Compound	Space group	Method	Density [g/cc]	Mean nearest-neighbor separation [Å]	a-axis lattice constant [Å]	b lattice parameter [Å]	Lattice parameter c [Å]	Angle between the a and c axes of the conventional cell [°]
Cs2CdSnTeSe3	P21	HSE	4.922	2.866	7.306	8.893	8.946	90.44